Computed values

1. Cd adatom on free-standing single-layer hexagonal BN with a four-atom vacancy (one N plus its three nearest neighbours) whose 6 rim atoms are singly H-terminated, relaxed adsorption geometry: r2SCAN+rVV10 (remark: this method missed its lab check) distance of the atom from the monolayer mid-plane 3.13 Å
2. one Fe atom on free-standing pristine monolayer InSe, where it lands: r2SCAN+rVV10 (remark: this method missed its lab check) distance of the atom from the monolayer mid-plane 2.93 Å
3. single Sc atom on suspended graphene with one C vacancy and N substituted at all 3 rim sites, relaxed adsorption geometry: r2SCAN+rVV10 (remark: this method missed its lab check; an electronic state is unsure) distance of the atom from the monolayer mid-plane 1.41 Å
4. free-standing monolayer 1H-MoS2 at 6% biaxial tension with two S vacancies, one in each face and as close as possible, plus one adsorbed Rh atom, relaxed adsorption geometry: r2SCAN+rVV10 (remark: this method missed its lab check) distance of the atom from the monolayer mid-plane 0.65 Å
5. one Ga atom on free-standing pristine monolayer 1T-PtSe2, at the transition state for passing through: r2SCAN+rVV10 distance of the atom from the monolayer mid-plane 0.16 Å, Bader charge of Ga 1.07 e, atomic moment of gallium by Hirshfeld analysis 0.02 μ_B, total magnetization 1 μ_B, shortest Ga–Pt interatomic distance 2.31 Å, shortest Ga–Se interatomic distance 2.44 Å
6. In (single atom) / pristine free-standing graphene, relaxed adsorption geometry: r2SCAN+rVV10 (remark: this method missed its lab check) distance of the atom from the monolayer mid-plane 2.39 Å
7. one In atom on free-standing monolayer h-BN with a single B vacancy, at the transition state for passing through: r2SCAN+rVV10 distance of the atom from the monolayer mid-plane 0.12 Å, Bader charge of In 1.61 e, atomic moment of indium by Hirshfeld analysis 0.00 μ_B, total magnetization 0 μ_B, shortest In–N interatomic distance 1.94 Å, deformation energy, E_def, of the 2D sheet 1.46 eV
8. K (single atom) / free-standing pristine 1L 1T-ZrS2, saddle-point geometry for through-sheet diffusion: r2SCAN+rVV10 distance of the atom from the monolayer mid-plane 0.43 Å, Bader charge of K 0.74 e, atomic moment of potassium by Hirshfeld analysis 0.00 μ_B, total magnetization 1 μ_B, shortest K–Zr interatomic distance 2.73 Å, shortest K–S interatomic distance 2.75 Å
9. one Ga atom on free-standing monolayer 1H-MoS2 with two neighbouring empty S columns, where it lands: r2SCAN+rVV10 (remark: this method missed its lab check) distance of the atom from the monolayer mid-plane 2.80 Å
10. one Cu atom on free-standing monolayer 1H-WS2 with two neighbouring empty S columns, where it lands: r2SCAN+rVV10 (remark: this method missed its lab check) distance of the atom from the monolayer mid-plane 1.88 Å
11. Zn (single atom) / free-standing pristine 1L 1T-HfSe2, saddle-point geometry for through-sheet diffusion: r2SCAN+rVV10 distance of the atom from the monolayer mid-plane 0.22 Å, Bader charge of Zn 0.48 e, shortest Zn–Se interatomic distance 2.24 Å, shortest Zn–Hf interatomic distance 2.56 Å, deformation energy, E_def, of the 2D sheet 3.18 eV
12. Mo single atom + 2 V_S2 (adjacent columns) in free-standing 1H-MoS2 monolayer, relaxed adsorption geometry: r2SCAN+rVV10 (remark: this method missed its lab check) distance of the atom from the monolayer mid-plane 1.55 Å
13. one cadmium atom on free-standing graphene with a six-atom hole (one ring) whose 6 rim atoms are replaced by nitrogen, relaxed adsorption geometry: r2SCAN+rVV10 (remark: this method missed its lab check) distance of the atom from the monolayer mid-plane 0.00 Å
14. Co (single atom) / free-standing pristine 1L 1T-SnS2, saddle-point geometry for through-sheet diffusion: r2SCAN+rVV10 distance of the atom from the monolayer mid-plane 0.61 Å, Bader charge of Co 0.17 e, atomic moment of cobalt by Hirshfeld analysis 1.09 μ_B, total magnetization 1 μ_B, shortest Co–S interatomic distance 1.96 Å, shortest Co–Sn interatomic distance 2.40 Å
15. K (single atom) / free-standing pristine 1L 1T-SnS2, saddle-point geometry for through-sheet diffusion: r2SCAN+rVV10 distance of the atom from the monolayer mid-plane 0.11 Å, Bader charge of K 0.77 e, shortest K–S interatomic distance 2.91 Å, shortest K–Sn interatomic distance 3.15 Å, deformation energy, E_def, of the 2D sheet 4.56 eV
16. single Mo adatom on free-standing pristine monolayer h-BN under 2% biaxial tensile strain, relaxed adsorption geometry: r2SCAN+rVV10 (remark: this method missed its lab check) distance of the atom from the monolayer mid-plane 2.96 Å
17. one Zn atom on defect-free freestanding single-layer 1H-MoTe2, saddle-point geometry for through-sheet diffusion: r2SCAN+rVV10 distance of the atom from the monolayer mid-plane 2.47 Å, Bader charge of Zn 0.35 e, atomic moment of zinc by Hirshfeld analysis 0.09 μ_B, total magnetization 0 μ_B, shortest Zn–Te interatomic distance 2.42 Å, shortest Zn–Mo interatomic distance 2.66 Å
18. Y single atom + 2 V_S2 (adjacent columns) in free-standing 1H-WS2 monolayer, relaxed adsorption geometry: r2SCAN+rVV10 (remark: this method missed its lab check) distance of the atom from the monolayer mid-plane 2.28 Å
19. Pt single atom on suspended monolayer h-BN with a single V_B defect, saddle-point geometry for through-sheet diffusion: r2SCAN+rVV10 distance of the atom from the monolayer mid-plane 0.00 Å, Bader charge of Pt 0.81 e, atomic moment of platinum by Hirshfeld analysis 0.44 μ_B, total magnetization 1 μ_B, shortest Pt–N interatomic distance 1.85 Å, deformation energy, E_def, of the 2D sheet 1.26 eV
20. one Ru atom on free-standing graphene with a single C vacancy, at 2% biaxial tension, at the transition state for passing through: r2SCAN+rVV10 distance of the atom from the monolayer mid-plane 0.00 Å, Bader charge of Ru 0.66 e, shortest Ru–C interatomic distance 1.77 Å, deformation energy, E_def, of the 2D sheet 1.25 eV
21. one V atom on defect-free freestanding single-layer 1H-WSe2, relaxed adsorption geometry: r2SCAN+rVV10 (remark: this method missed its lab check) distance of the atom from the monolayer mid-plane 3.02 Å
22. one He atom on free-standing graphene with a Stone-Wales defect, TS geometry for crossing the membrane: r2SCAN+rVV10 guest–midplane distance 0.00 Å, lateral offset from the center of the defect 1.63 Å, Bader charge on He -0.07 e, minimum interatomic distance d_min between guest helium and the sheet's carbon 1.63 Å, pore expansion (mean in-plane displacement of the nearest atoms away from the guest) 0.05 Å, max. atomic displacement (sheet) 0.19 Å
23. one Ru atom on free-standing pristine monolayer 1H-WSe2, at 4% biaxial tension, at its deepest site: r2SCAN+rVV10 distance of the atom from the monolayer mid-plane 1.25 Å, Bader charge of Ru -0.05 e, atomic moment of ruthenium by Hirshfeld analysis 0.00 μ_B, total magnetization 0 μ_B, shortest Ru–W interatomic distance 2.19 Å, shortest Ru–Se interatomic distance 2.38 Å
24. one Cr atom on free-standing pristine monolayer InSe, where it lands: r2SCAN+rVV10 (remark: this method missed its lab check) distance of the atom from the monolayer mid-plane 3.06 Å
25. one calcium adatom on unsupported graphene with a 555–777 reconstructed divacancy, relaxed adsorption geometry: r2SCAN+rVV10 (remark: this method missed its lab check) distance of the atom from the monolayer mid-plane 1.87 Å
26. one Cs atom on free-standing pristine monolayer 1H-MoSe2, where it lands: r2SCAN+rVV10 (remark: this method missed its lab check) distance of the atom from the monolayer mid-plane 4.59 Å
27. one nickel adatom on unsupported graphene with a 555–777 reconstructed divacancy, relaxed adsorption geometry: r2SCAN+rVV10 (remark: this method missed its lab check) distance of the atom from the monolayer mid-plane 1.64 Å
28. one Fe atom on free-standing graphene with a divacancy whose 4 rim atoms each carry one H, where it lands: r2SCAN+rVV10 (remark: this method missed its lab check) distance of the atom from the monolayer mid-plane 0.19 Å
29. one Ta atom on free-standing monolayer 1H-MoSe2 with one Mo vacancy, where it lands: r2SCAN+rVV10 (remark: this method missed its lab check) distance of the atom from the monolayer mid-plane 0.00 Å
30. one Co atom on free-standing pristine graphene, at 2% biaxial tension, where it lands: r2SCAN+rVV10 (remark: this method missed its lab check) distance of the atom from the monolayer mid-plane 1.72 Å
31. one Re atom on suspended single-layer 1H-WSe2 with two vertically aligned Se vacancies, one per face, relaxed adsorption geometry: r2SCAN+rVV10 (remark: this method missed its lab check) distance of the atom from the monolayer mid-plane 1.44 Å
32. Ir single atom on defective free-standing 1H-TaS2 monolayer with one missing Ta atom, saddle-point geometry for through-sheet diffusion: rev-vdW-DF2 distance of the atom from the monolayer mid-plane 1.29 Å, Bader charge of Ir 0.17 e, atomic moment of iridium by Hirshfeld analysis 0.00 μ_B, total magnetization 0 μ_B, shortest Ir–S interatomic distance 2.27 Å, shortest Ir–Ta interatomic distance 2.88 Å